At the r2SCAN+rVV10 level, OH-terminated MgO(111) (initial bridging hydroxyl density 13.1 nm⁻²) with HCl adsorbed at a coverage of 1.1 nm⁻² (0.92 nm² cell) (remark: from a provisional projection) shows a mean H-O ICOHP (added H bonded to 1 O) of -9.18 eV and a mean H-O bond order ICOBI (added H bonded to 1 O) of 0.75.